At the r²SCAN level, Cs2NaAu2 (C2/c) shows a calculated VBM–CBM gap of 0.0 eV.
At the r²SCAN level, MgGa8 (I4/mmm) shows a plasma energy of 9.09 eV, a √⟨v_F²⟩ of 12.7 ×10⁵ m/s, an electrical resistivity times electron MFP of 7.99 ×10⁻¹⁶ Ω m², a ħω_p,min of 9.07 eV, a maximum plasma energy ħω_p of 9.13 eV and a ρ × λ (best axis) of 7.82 ×10⁻¹⁶ Ω m².